Simulation summary

Calculations on alpha-Al2O3 with Boltzmann equation in r²SCAN yield a fraction of the phonon thermal conductivity carried by interband tunneling at 300 K (r2SCAN BTE) of 1.71 %, a ratio of maximum to minimum directional lattice thermal conductivity at 300 K from the Boltzmann transport equation with the r2SCAN functional of 1.10, a lattice thermal conductivity along the least conductive direction at 300 K (BTE, r2SCAN) of 34.64 W/(m·K), a r2SCAN BTE mode-averaged phonon linewidth normalized by frequency at 300 K of 0.73 % and a Tr(κ_L)/3 (r2SCAN, T = 300 K) of 35.8 W/(m·K). Experimentally, Al2O3 (R-3c) has a thermal conductivity of 30 W/(m K) (hexagonal).
Calculations on CrSiSe3 (space group R-3) with Boltzmann equation in r²SCAN+rVV10 yield a fraction of the phonon thermal conductivity carried by interband tunneling at 300 K (r2SCAN BTE) of 1.00 % and a mean phonon Γ/ω (r2SCAN+vdW, 300 K) of 0.6 %.
Calculations on Zn2GaO2N (space group Cmc21) with Boltzmann equation in r²SCAN yield a fraction of the phonon thermal conductivity carried by interband tunneling at 300 K (r2SCAN BTE) of 0.66 %, a ratio of maximum to minimum directional lattice thermal conductivity at 300 K from the Boltzmann transport equation with the r2SCAN functional of 1.21, a lattice thermal conductivity along the least conductive direction at 300 K (BTE, r2SCAN) of 33.13 W/(m·K), a r2SCAN BTE mode-averaged phonon linewidth normalized by frequency at 300 K of 1.01 %, a lattice thermal conductivity (κ_xx + κ_yy + κ_zz)/3 at 300 K (r2SCAN, BTE) of 36.90 W/(m·K) and an isotropically averaged lattice contribution to the thermal conductivity for a crystallite size of 20 nm at 300 K (DFT, r2SCAN) of 6.76 W/(m·K).
With Boltzmann equation in r²SCAN+rVV10, we obtain for AgIn2AsTe2 (space group I-4m2) a fraction of the phonon thermal conductivity carried by interband tunneling at 300 K (r2SCAN BTE) of 4.24 %, a ratio of maximum to minimum directional lattice thermal conductivity at 300 K from the Boltzmann transport equation with the r2SCAN functional of 1.82, a lattice thermal conductivity along the least conductive direction at 300 K (BTE, r2SCAN) of 1.26 W/(m·K), a r2SCAN BTE mode-averaged phonon linewidth normalized by frequency at 300 K of 4.79 %, a lattice thermal conductivity (κ_xx + κ_yy + κ_zz)/3 at 300 K (r2SCAN, BTE) of 1.96 W/(m·K) and a r²SCAN+rVV10 κ_l,avg at T = 300 K and grain size d = 20 nm of 0.930 W/(m·K).